Calculated properties

[DFT-r2SCAN] (100)-oriented tetragonal Mo4W2Nb surface (I4mm), 6.3 Å thick (remark: doubtful: the cells may differ in a second way, such as a distortion that only some of them made, so their differences needn't come from the stated change): DOS within ~0.2 eV of E_F = 0.954 states/eV per atom
[r2SCAN+D4] (101)-oriented tetragonal Al6Ag surface (I4/mmm), 8.6 Å thick: DOS within ~0.2 eV of E_F = 0.400 states/eV per atom
[N12] tetragonal SnCo4Sc5 (P4/mmm): DOS within ~0.2 eV of E_F = 0.551 states/eV per atom
[DFT (LDA)] (11-20)-oriented trigonal AlAuNiZr surface (P-3m1), 10.6 Å thick: DOS within ~0.2 eV of E_F = 0.657 states/eV per atom
[DFT-r2SCAN] (110)-oriented tetragonal AlAu2Ti surface (P4/mmm), 4.3 Å thick (remark: doubtful): DOS within ~0.2 eV of E_F = 0.624 states/eV per atom, near-E_F spin polarization = -7.82 %
[PBEsol+SOC] tetragonal Mn2YB2 (I4/mmm): DOS within ~0.2 eV of E_F = 0.703 states/eV per atom, highest spin magnetic moment among all atomic sites = 0.881 Bohr magnetons, magnitude of the largest atomic orbital magnetic moment = 0.006 Bohr magnetons
[HISS] (110)-oriented ThSi2-type yttrium disilicide surface (I4_1/amd), 11.1 Å thick: DOS within ~0.2 eV of E_F = 0.356 states/eV per atom
[r2SCAN+rVV10] (110)-oriented tetragonal NiCo2Y3 surface (P4/mmm), 7.0 Å thick: DOS within ~0.2 eV of E_F = 0.692 states/eV per atom, near-E_F spin polarization = -12.09 %, highest spin magnetic moment among all atomic sites = 1.531 Bohr magnetons
[DFT-PBEsol] MgPtCuIn (F-43m), (110) surface, 11.2 Å film: DOS within ~0.2 eV of E_F = 0.358 states/eV per atom
[r2SCAN+SOC] (110)-oriented tetragonal Al2CuPt3 surface (P4/mmm), 4.0 Å thick (remark: doubtful): DOS within ~0.2 eV of E_F = 0.351 states/eV per atom
[DFT-PBEsol] ZrTiMo2C4 (C2/m): DOS within ~0.2 eV of E_F = 0.337 states/eV per atom
[DFT-r2SCAN] Ag2Pd7, (10-11) surface slab, parent-cubic {311} orientation, thickness of about 11 Å, with replacement of the outermost silver by gold: DOS within ~0.2 eV of E_F = 1.448 states/eV per atom
[DFT-HSE06] Ru2O5 (C2/m): DOS within ~0.2 eV of E_F = 0.139 states/eV per atom
[DFT-PBEsol] (110)-oriented tetragonal CuPd2Sc3 surface (P4/mmm), 4.6 Å thick: DOS within ~0.2 eV of E_F = 0.893 states/eV per atom
[DFT-PBEsol] ZnIrMg, (110) surface slab, ~9 Å thick, outermost Mg replaced by Al: DOS within ~0.2 eV of E_F = 0.569 states/eV per atom
[DFT-r2SCAN] monoclinic cobalt monosilicide (P2_1/c): DOS within ~0.2 eV of E_F = 0.142 states/eV per atom
[rVV10] tetragonal Al5Ir4Nb (P4/mmm): DOS within ~0.2 eV of E_F = 0.264 states/eV per atom
[DFT-PBEsol] (110)-oriented monoclinic Ti8N3O2 surface (C2/m), 5.0 Å thick: DOS within ~0.2 eV of E_F = 0.937 states/eV per atom
[DFT-r2SCAN] (110)-oriented tetragonal Al2VTi surface (P4/mmm), 5.8 Å thick (remark: doubtful): DOS within ~0.2 eV of E_F = 0.478 states/eV per atom, near-E_F spin polarization = -31.63 %, highest spin magnetic moment among all atomic sites = 1.935 Bohr magnetons
[DFT-PBEsol] AuIn3, (100) film, about 10 Å thick, with Ag for the outermost In (remark: doubtful: the cells may differ in a second way, such as a distortion that only some of them made, so their differences needn't come from the stated change): DOS within ~0.2 eV of E_F = 0.508 states/eV per atom
[DFT (LDA)] (010)-oriented orthorhombic Ag3SeF2 surface (Immm), 7.7 Å thick: DOS within ~0.2 eV of E_F = 0.268 states/eV per atom
[DFT-r2SCAN] (10-10)-oriented hexagonal CuMgP surface (P-62m), 10.9 Å thick: DOS within ~0.2 eV of E_F = 0.082 states/eV per atom
[DFT-HSE06] (10-11)-oriented hexagonal Ga3Ba surface (P6_3/mmc), 7.3 Å thick: DOS within ~0.2 eV of E_F = 0.384 states/eV per atom
[DFT (LDA)] NbRuP (Pnma), (001) surface, 7.1 Å film: DOS within ~0.2 eV of E_F = 0.872 states/eV per atom
[DFT-r2SCAN] trigonal AlFe2 (P-3m1): DOS within ~0.2 eV of E_F = 0.363 states/eV per atom, Fermi-surface average of v_F = 6.024 10⁵ m/s, near-E_F spin polarization = -12.83 %, highest spin magnetic moment among all atomic sites = 2.562 Bohr magnetons, orbital moment of the most magnetic element = 0.033 Bohr magnetons
[DFT-HSE06] (001)-oriented tetragonal uranium dibismuthide surface (P4/nmm), 8.8 Å thick (remark: not the ground state): DOS within ~0.2 eV of E_F = 0.535 states/eV per atom, near-E_F spin polarization = -10.65 %, highest spin magnetic moment among all atomic sites = 2.600 Bohr magnetons
[HISS] AlAu5, (10-10) surface slab, thickness ≈ 13 Å, indexed as {11-20} in the underlying hexagonal cell: DOS within ~0.2 eV of E_F = 0.263 states/eV per atom
[DFT-PBEsol] (110)-oriented tetragonal NbTi2Sb surface (P4/mmm), 12.2 Å thick: DOS within ~0.2 eV of E_F = 0.882 states/eV per atom
[SCAN+rVV10] (001)-oriented orthorhombic Ti2Zr2HfN5 surface (Immm), 15.6 Å thick (remark: doubtful): DOS within ~0.2 eV of E_F = 0.434 states/eV per atom
[DFT (LDA)] NbMoS3Se (Pm), sheet, 1 layer: DOS within ~0.2 eV of E_F = 0.607 states/eV per atom
[DFT-PBEsol] (110)-oriented tetragonal Al5AgNi4 surface (P4/mmm), 8.1 Å thick: DOS within ~0.2 eV of E_F = 0.468 states/eV per atom
[DFT-PBEsol] (010)-oriented triclinic GaPd8Te2 surface (P-1), 12.0 Å thick: DOS within ~0.2 eV of E_F = 0.533 states/eV per atom